(100)-oriented Sr2Au2Al surface (space group Fdd2), 8.1 Å film
functional: HSE06 hybrid DFT
remark: doubtful: it includes the strain energy of another functional's geometry
specific surface energy: 0.67 J m-2

(10-10)-oriented Sc3Ru2NiSn3 surface (space group P-62m), 6.4 Å film
functional: GGA-PBEsol
specific surface energy: 1.74 J m-2